Calculated properties

With PBEsol, we obtain for a substitutional Bi impurity at the Te site in PbSnSeTe (R3m, No. 160) (1 out of 7) (remark: doubtful: the cells may differ in a second way, such as a distortion that only some of them made, so their differences needn't come from the stated change) a substitution energy of 1.05 eV.
With PBEsol, we obtain for a substitutional Fe impurity at the Ni site (site 1 of 2) in CoNi3Si8 (Cmmm, No. 65) (1 out of 6) a substitution energy of -0.39 eV.
With PET-OMat-S (machine-learned potential), we obtain for a substitutional Mg impurity at the Ga site (next to 1 As and 3 Sb) in Ga2AlAs2Sb (P3m1, No. 156) (1 out of 8) a substitution energy of 0.38 eV.
With r²SCAN, we obtain for a substitutional S impurity at the Sb site in MgAgSb (magnesium silver antimonide) (F-43m, No. 216) (1 out of 8) a substitution energy of 0.25 eV.